First-principles data

Task: estimate the Boltzmann equation in r²SCAN+rVV10, with Li's mass set to 1 result for rhombohedral LiTaSe2 (lithium tantalum selenide) in R3m, #160 (temperature: 300, mass of: Li, mass: 1.0).
Answer: share of the lattice thermal conductivity that is tunnelling between modes at 300 K by the Boltzmann equation in r2SCAN, with one element's mass changed 0.35 %, share of the heat-carrying phonons' scattering that is by four-phonon collisions at 300 K by the Boltzmann equation in r2SCAN, with one element's mass changed 5.7 %, free path beyond which half of the heat is carried at 300 K by the Boltzmann equation in r2SCAN, with one element's mass changed 69.6 nm, lattice thermal conductivity along a at 300 K by the Boltzmann equation in r2SCAN, with one element's mass changed 17.46 W/(m K), lattice thermal conductivity along b at 300 K by the Boltzmann equation in r2SCAN, with one element's mass changed 17.46 W/(m K) and lattice thermal conductivity along c at 300 K by the Boltzmann equation in r2SCAN, with one element's mass changed 4.64 W/(m K)

Q: What does r²SCAN give for the (130) facet of monoclinic CsAlSe2 (cesium aluminum selenide) in C2/c, #15?
A: The surface energy is 0.17 J/m2.